Calculated properties

r2SCAN + transition-state theory gives O vacancy in low-density a-InGaZnO₄ (density 5.24 g/cm³) (168-atom sample no. 1) (remark: a learned potential made the glass; not checked against measurements; corrected for the glass's own relaxation) a log10 of the defect diffusion coefficient in cm²/s at 100 °C, with the Fermi level at the CBM and trapping at charge 0 of -18.8, a log10 of the defect diffusion coefficient in cm²/s at 200 °C, with the Fermi level at the CBM and trapping at charge 0 of -15.2, a log10 of the defect diffusion coefficient in cm²/s at 300 °C, with the Fermi level at the CBM and trapping at charge 0 of -13.0 and a log10 of the defect diffusion coefficient in cm²/s at 400 °C, with the Fermi level at the CBM and trapping at charge 0 of -11.5.